First-principles data

SnO$_{2}$ (stannic oxide) [No. 154] was studied in LDA+U, where its mean electron mass equals 0.31 electron masses. Experiment gives SnO2 (P42/mnm) an electron mass of 0.3 m_e (density-of-states).
Within PBEsol, ordered Na$_{0.5}$Li$_{0.5}$TaO$_{3}$ [No. 146] (+1.5% [1$\bar{1}$00] uniaxial strain) (remark: doubtful) is found to have a mean electron mass of 0.84 electron masses.
Within revPBE+D3, SnGeSi$_{4}$O$_{12}$ [No. 5] (+2% (001) biaxial strain, out-of-plane dimension fixed) is found to have a mean electron mass of 0.70 electron masses.
Within PBE, LiLaTi$_{2}$O$_{6}$ [No. 121] (external pressure of 1.5 GPa) (remark: doubtful) is found to have a mean electron mass of 0.74 electron masses.
Within PBEsol, In$_{6}$CrO$_{12}$ [No. 148] (remark: doubtful) is found to have a mean electron mass of 1.88 electron masses.
LaTaN$_{2}$O [No. 69] was studied in PBEsol, where its mean electron mass equals 0.35 electron masses.
Within r²SCAN+rVV10, ordered Hf$_{0.25}$Zr$_{0.75}$Se$_{2}$ [No. 115] is found to have a mean electron mass of 0.54 electron masses.
Mg$_{3}$F$_{2}$Br$_{4}$ [No. 139] (+2.4% (001) biaxial strain, out-of-plane dimension fixed) was studied in GLLB-SC, where its mean electron mass equals 0.44 electron masses.
Within PBE, ScCu2InO4 [P-3m1] (-3% biaxial strain in the (0001) plane, other dimensions held) is found to have a mean electron mass of 0.49 electron masses.
Within PBE, Li4SrSe2I2 [P4/mmm] (+2% uniaxial strain along [110], other dimensions held) is found to have a mean electron mass of 0.57 electron masses.
Within r2SCAN, ordered Sc$_{0.5}$In$_{0.5}$N [No. 31] (+1.6% [001] uniaxial strain) is found to have a mean electron mass of 0.34 electron masses.
S (sulphur) [No. 154] (+0.75% isotropic strain within the (0001) plane) was studied in rev-vdW-DF2, where its mean electron mass equals 0.61 electron masses.